Computed values

Task: estimate the r2SCAN result for Ge5Ni4Pd4Si3 (Pm).
Answer: DOS within ~0.4 eV of EF 0.297 states/eV per atom

Q: What does vdW-DF-cx give for Y_Nb in CNb2 (P-3m1) (1/18 substitution)?
A: The DOS within ~0.4 eV of EF is 0.580 states/eV per atom.

Task: estimate the PBEsol result for V_Ca (q = 0) in CaCu2P2 (I4/mmm) (25 atoms per supercell).
Answer: DOS within ~0.4 eV of EF 0.196 states/eV per atom

Task: estimate the BEEF-vdW result for Ag3Zn2F8 (C2/m).
Answer: DOS within ~0.4 eV of EF 0.435 states/eV per atom

Q: What does r2SCAN give for Ga2SiTa5 (Fmmm)?
A: The DOS within ~0.4 eV of EF is 0.385 states/eV per atom.

Q: What does r²SCAN+SOC give for CaGa6Pt (P4/mmm)?
A: The DOS within ~0.4 eV of EF is 0.266 states/eV per atom.

Task: estimate the HSE06 result for Ga_Sn in AgAuSn4 (C2/m) (1/16 substitution).
Answer: DOS within ~0.4 eV of EF 0.357 states/eV per atom

Task: estimate the PBEsol result for Ca_La in LaNiP2V (I-4m2) (1/5 substitution).
Answer: DOS within ~0.4 eV of EF 0.743 states/eV per atom, spin polarization ratio near the Fermi energy 7.14 %, net spin magnetisation per cell 5.369 μ_B and largest on-site spin moment 0.790 μ_B

Task: estimate the r2SCAN result for S5V3 (P-1) (remark: doubtful).
Answer: DOS within ~0.4 eV of EF 0.397 states/eV per atom, spin polarization ratio near the Fermi energy 30.80 % and largest on-site spin moment 1.751 μ_B

Task: estimate the PBEsol result for Zn_Au in AuMoV2 (P4/mmm) (1/8 substitution).
Answer: DOS within ~0.4 eV of EF 1.040 states/eV per atom

Q: What does r²SCAN-L give for ClMo3S7Zr (P1) (large pair separation)?
A: The DOS within ~0.4 eV of EF is 0.380 states/eV per atom.

Task: estimate the HSEsol result for V_Si (q = 0) (next to 1 Si, 5 Ta and 3 Zr) in Si4Ta3Zr2 (P21/c) (36 atoms per supercell).
Answer: DOS within ~0.4 eV of EF 0.244 states/eV per atom

Task: estimate the HSE06 result for CuRh3Zn2 (Cmmm).
Answer: DOS within ~0.4 eV of EF 0.622 states/eV per atom

Q: What does HSE06 give for HfNi4P2 (P42/mnm)?
A: The DOS within ~0.4 eV of EF is 0.470 states/eV per atom.

Task: estimate the HSE06 result for V_La (q = 0) (9-fold site) in La3N6W2 (I4/mmm) (33 atoms per supercell).
Answer: DOS within ~0.4 eV of EF 0.236 states/eV per atom

Task: estimate the HISS result for A15 Cr3Ge.
Answer: DOS within ~0.4 eV of EF 0.503 states/eV per atom

Q: What does SOGGA give for BaSrSb2H2 (P1)?
A: The DOS within ~0.4 eV of EF is 0.112 states/eV per atom.

Q: What does LDA give for V_As (q = 0) (site 1 of 2) in Al4As3N (C2) (48 atoms per supercell)?
A: The DOS within ~0.4 eV of EF is 0.093 states/eV per atom.

Task: estimate the r2SCAN result for Mg2Sc3Pt3 (P63/mcm).
Answer: DOS within ~0.4 eV of EF 0.647 states/eV per atom

Q: What does LDA give for Au4AgCu2 (Pbam)?
A: The DOS within ~0.4 eV of EF is 0.307 states/eV per atom.

Task: estimate the PBEsol result for P_N (site 5 of 7) in Hf3N7TiZr3 (I4mm) (doped with 14.3% phosphorus).
Answer: DOS within ~0.4 eV of EF 0.358 states/eV per atom

Task: estimate the EV93 result for Ag5Pd3 (Cmmm).
Answer: DOS within ~0.4 eV of EF 0.387 states/eV per atom

Q: What does r²SCAN+SOC give for Ca4LaTe8Y3 (R-3m)?
A: The DOS within ~0.4 eV of EF is 0.437 states/eV per atom.

Task: estimate the r2SCAN result for AsW (Cmcm).
Answer: DOS within ~0.4 eV of EF 0.512 states/eV per atom

Task: estimate the PBEsol result for Y2Pd9Te (P4/mmm).
Answer: DOS within ~0.4 eV of EF 0.524 states/eV per atom

Task: estimate the r²SCAN+SOC result for HfN2NbZr (R3m).
Answer: DOS within ~0.4 eV of EF 0.343 states/eV per atom

Q: What does HSE06 give for Sb_S (next to 3 Cu and 1 Ge) in Cu2GeS3 (Imm2) (1/15 substitution)?
A: The DOS within ~0.4 eV of EF is 0.111 states/eV per atom.

Q: What does LDA give for Au substituting for Si in Fe3Si (Fm-3m) (1 in 8)?
A: The DOS within ~0.4 eV of EF is 1.070 states/eV per atom, the spin polarization ratio near the Fermi energy is 0.81 %, the net spin magnetisation per cell is 41.34 μ_B and the largest on-site spin moment is 2.492 μ_B.

Task: estimate the LDA result for Ga_Nb (12-fold site) in Nb5Te4 (I4/m) (1/25 substitution).
Answer: DOS within ~0.4 eV of EF 0.495 states/eV per atom

Q: What does WC give for Bi_Ti in GeNTi2 (P63/mmc) (doped with 25% bismuth)?
A: The DOS within ~0.4 eV of EF is 0.501 states/eV per atom.

Q: What does HSEsol give for La_Ba in AgBaSi (P213) (1/8 substitution)?
A: The DOS within ~0.4 eV of EF is 0.386 states/eV per atom.

Q: What does HSE06 give for AsCoMg (Pnma)?
A: The DOS within ~0.4 eV of EF is 0.425 states/eV per atom.